{"compound": "SrSbAsO6", "space_group": "P312", "method": "r²SCAN", "rms displacement along one axis at 298 K (Sr) [Å]": 0.085, "rms displacement along one axis at 298 K (Sb) [Å]": 0.065, "rms displacement along one axis at 298 K (As) [Å]": 0.065, "rms displacement along one axis at 298 K (O) [Å]": 0.084}
{"compound": "Cs2CeBr4Cl2", "space_group": "C2/m", "method": "r2SCAN+rVV10", "rms displacement along one axis at 298 K (Cs) [Å]": 0.180, "rms displacement along one axis at 298 K (Ce) [Å]": 0.134, "rms displacement along one axis at 298 K (Br) [Å]": 0.178, "rms displacement along one axis at 298 K (Cl) [Å]": 0.195}